Calculated properties

formula & symmetry & system & method & remark & energy difference ΔE with respect to the unstrained lattice [meV/atom] & average in-plane stress (tensile positive) [GPa] \\
\hline
rhombohedral CaBaF4 & R-3m & biaxial ε_∥ = +1.5%, (11-20) plane & MACE-MPA-0 (machine-learned potential) & - & 1.971 & 1.196 \\
tetragonal Pb2SSe & P4/mmm & biaxial ε_∥ = +2.4%, (001) plane & SCAN & - & 12.61 & 2.974 \\
rhombohedral SnCdF6 & R-3 & biaxial ε_∥ = +1.5%, (0001) plane & PBE & - & 0.321 & 0.203 \\
hexagonal VBiC2 & P63mc & biaxial ε_∥ = -1.2%, (0001) plane & SevenNet-0+D3(BJ) (machine-learned potential) & doubtful: it relaxed to a cell whose proportions differ from the given one's by over 8% & 2.064 & -1.918 \\